Calculated properties

Compound; Symmetry; Theory; Net moment [μB/atom]
Ca6N; P-3m1, trigonal; BEEF-vdW; 0.00